Simulation summary

We ran HSE06 ΔSCF on r2SCAN+rVV10 geometries on an N atom (bonded to 2 C and Zr, and to Al of the surface) of intact adsorbed ZrCp(NMe2)3 on amorphous Al2O3 surface at a coverage of 7.2 OH per nm² (adsorption density 0.45 nm⁻²) (remark: its lab check passed, but had no case like this; one small patch, and a learned potential made the glass; the surface is metastable, as it has a lower form; at best metastable, as a reacted form is lower; a bond of the surface opens) and found that its core-level N 1s binding energy (from the vacuum level of the adsorbate-free surface, calibrated to one measured line) is 403.68 eV.
We ran PBEsol ΔSCF on r2SCAN+rVV10 geometries on an N atom (bonded to 2 C and Si, and to Si of the surface; one of 2 alike) of intact adsorbed SiMe2(NMe2)2 on pristine (0001) facet of β-phase Si3N4 (adsorption density 0.67 nm⁻²) (remark: its lab check passed, but had no case like this; the surface is metastable, as it has a lower form; at best metastable, as a reacted form is lower) and found that its core-level N 1s binding energy (from the vacuum level of the adsorbate-free surface, calibrated to one measured line) is 405.87 eV and its core-level N 1s binding-energy shift (relative to the substrate's own line) is 3.06 eV.
When an N atom (in C4H13N2OSn; bonded to 2 C and Sn) of the adsorbed product of the step O-Sn(NMe2)3* + H2O → O-Sn(NMe2)2(OH)* + HNMe2 (earlier: Sn(NMe2)4 binds at O-H and loses NMe2 as HNMe2) on hydroxylated β-Ga2O3(010), with 5.8 terminal OH and 5.8 bridging OH per nm² (coverage 0.73 per nm²) is calculated with r2SCAN ΔSCF on r2SCAN+rVV10 geometries (remark: its lab check passed, but had no case like this; the product may have lower forms), the core-level N 1s binding energy (from the vacuum level of the adsorbate-free surface, calibrated to one measured line) is 403.10 eV.
We ran PBEsol ΔSCF on r2SCAN+rVV10 geometries on an N atom (bonded to 2 C and Hf, and to Si of the surface) of intact adsorbed Hf(NEtMe)4 on a-SiO2 (4.1 F/nm²) (adsorption density 0.69 nm⁻²) (remark: its lab check passed, but had no case like this; one small patch, and a learned potential made the glass; the surface is metastable, as it has a lower form) and found that its core-level N 1s binding energy (from the vacuum level of the adsorbate-free surface, calibrated to one measured line) is 404.88 eV.